{"compound": "Au1 Cs1 Te1", "space_group": "Pmma, no. 51", "method": "r2SCAN and r2SCAN+rVV10", "static dielectric constant": 8}
{"compound": "TeSe2", "space_group": "R-3m", "method": "r2SCAN and r2SCAN+rVV10", "static dielectric constant": 99}
{"compound": "Fe2 La2 O3 S2", "space_group": "I4/mmm, no. 139", "method": "r2SCAN and HSE06", "static dielectric constant": 25}
{"compound": "O5 Sr1 Ti2", "space_group": "C2, no. 5", "method": "r2SCAN meta-GGA", "static dielectric constant": 40}